Calculated properties

methylated amorphous SiO<sub>2</sub> with 2.8 × 10¹⁴ Si-CH<sub>3</sub>/cm² and 1.4 × 10¹⁴ OH/cm² (SiOCH model), reaction O-H* + Si2H6 → O-SiH2(SiH3)* + H2, 1.45 nm² cell / r2SCAN+rVV10 (remark: one patch of a glass that a learned potential made; the slab may have a lower form) / final-state (FS) bond length of the new Si–O bond 1.65 Å